chalcopyrite copper gallium telluride by r²SCAN+rVV10 => reaction energy for loss of solid Te 0.43 eV per Te atom, weight loss as tellurium in the first decomposition step 39.4 %